First-principles data

## La2MgIr3Sb4 in P-4m2, No. 115
r2SCAN results
plasma frequency: 3.78 eV
rms Fermi velocity: 6.16 ×10⁵ m/s
resistivity times mean free path: 22.0 ×10⁻¹⁶ Ω m²
lowest plasma frequency: 2.61 eV
highest plasma frequency: 4.24 eV
resistivity times mean free path along best axis: 18.0 ×10⁻¹⁶ Ω m²

## TiIrAl in P-62m
r2SCAN results
plasma frequency: 1.34 eV
rms Fermi velocity: 2.47 ×10⁵ m/s
resistivity times mean free path: 72.1 ×10⁻¹⁶ Ω m²
lowest plasma frequency: 1.04 eV
highest plasma frequency: 1.46 eV
resistivity times mean free path along best axis: 62.5 ×10⁻¹⁶ Ω m²

## La4Co2Ag5 in P2/m, No. 10
r2SCAN results
plasma frequency: 2.58 eV
rms Fermi velocity: 2.91 ×10⁵ m/s
resistivity times mean free path: 24.3 ×10⁻¹⁶ Ω m²
lowest plasma frequency: 2.21 eV
highest plasma frequency: 2.96 eV
resistivity times mean free path along best axis: 19.6 ×10⁻¹⁶ Ω m²

## Y9In3C2 in P-3m1
r2SCAN results
plasma frequency: 1.97 eV
rms Fermi velocity: 2.77 ×10⁵ m/s
resistivity times mean free path: 37.4 ×10⁻¹⁶ Ω m²
lowest plasma frequency: 1.48 eV
highest plasma frequency: 2.17 eV
resistivity times mean free path along best axis: 30.0 ×10⁻¹⁶ Ω m²

## Y2Au5Al8Si2 in Cmmm, No. 65
r2SCAN results
plasma frequency: 4.79 eV
rms Fermi velocity: 6.99 ×10⁵ m/s
resistivity times mean free path: 16.3 ×10⁻¹⁶ Ω m²
lowest plasma frequency: 3.16 eV
highest plasma frequency: 5.57 eV
resistivity times mean free path along best axis: 12.8 ×10⁻¹⁶ Ω m²

## CaIrZn in Imma, No. 74
r2SCAN results
plasma frequency: 3.71 eV
rms Fermi velocity: 3.84 ×10⁵ m/s
resistivity times mean free path: 16.1 ×10⁻¹⁶ Ω m²
lowest plasma frequency: 3.20 eV
highest plasma frequency: 4.07 eV
resistivity times mean free path along best axis: 14.6 ×10⁻¹⁶ Ω m²

## Ca5Bi3O12 in P-62m
r2SCAN results
plasma frequency: 1.85 eV
rms Fermi velocity: 3.74 ×10⁵ m/s
resistivity times mean free path: 57.8 ×10⁻¹⁶ Ω m²
lowest plasma frequency: 1.39 eV
highest plasma frequency: 2.53 eV
resistivity times mean free path along best axis: 35.9 ×10⁻¹⁶ Ω m²

## PuB2C in R-3m, No. 166
r2SCAN results
plasma frequency: 1.74 eV
rms Fermi velocity: 1.54 ×10⁵ m/s
resistivity times mean free path: 32.3 ×10⁻¹⁶ Ω m²
lowest plasma frequency: 1.37 eV
highest plasma frequency: 1.90 eV
resistivity times mean free path along best axis: 26.4 ×10⁻¹⁶ Ω m²